## atomic F adsorbed on Ir(211) precovered with 14.6 F per nm², 1.09 nm² cell
rev-vdW-DF2 results
remark: the layer rearranges into a higher form than its reference, and a lower one may exist; the layer has a lower arrangement that the search missed
smallest bond length between F of the adsorbate and Ir of the surface: 1.92 Å